Computed values

With B3LYP-D4/C-PCM, we obtain for transition state 1 of the Si(NH$_2$)$_3$-N(CH$_3$)$_2$ + HF$_2$⁻ reaction in water (Si–N scission, cluster model of SiCN) (3 further explicit waters, etchant at 1 mol/L, associative path; at this point: Si-F forms) a distance between the central Si and the leaving N of 1.898 Å, an absolute value of the imaginary frequency of 158 cm⁻¹, a Si-F distance (forming bond) of 2.295 Å and a forming bond–leaving group bond angle of 74 °.